Computed values

1. monoclinic HfO2 [P21/c], Ba on Hf's site next to interstitial Cu, charge -3: r2SCAN net atomic charge from Bader analysis for one O atom 4.2 Å from the center of the defect -1.31 e
2. ordered Hf0.5Zr0.5O2 [Pc], complex of Mg incorporated on the Hf sublattice and Y incorporated on the Zr sublattice, defect with net charge -1 in the polar orthorhombic polymorph, (001) planes occupied alternately by hafnium and zirconium: r2SCAN net atomic charge from Bader analysis for one O atom 3.9 Å from the center of the defect -1.39 e, net atomic charge from Bader analysis for one O atom 4.1 Å from the center of the defect -1.34 e
3. monoclinic zirconia [P21/c], complex of Ge incorporated on the Zr sublattice and Ge incorporated on the Zr sublattice, charge 0, atom: O with 1 Ge at 1.88 Å and 2 Zr at 2.20 to 2.22 Å, 1.9 Å from the defect: r2SCAN ground-state partial charge on oxygen from Bader analysis -1.29 e, change in O Bader charge relative to the perfect crystal 0.07 e